First-principles data

LaTe₂ [Pma2, No. 28], n-type carriers
functional: r2SCAN + SOC
remark: The undoped crystal's own electrons and holes change the coefficient by 10 μV/K or more up to 10²⁰ per cm³ at 300 K, up to 10²⁰ at 600 K and up to 10²¹ at 900 K, and the second set's often at heavier doping and lower temperature too. Those values, of which some even have their sign reversed, hang on the overlap, and on giving electrons and holes the same relaxation time. r2SCAN can close a real gap. HSE06 gives these bands no gap
thermoelectric power at room temperature and a carrier density of 1e+21 cm⁻³: -33 μV K⁻¹

SrIrCu₂ [R-3m, No. 166]
functional: DFT (r2SCAN)
Ir-site Vzz: 14.5 ×10²¹ V/m²
η of the EFG at Ir: 0.00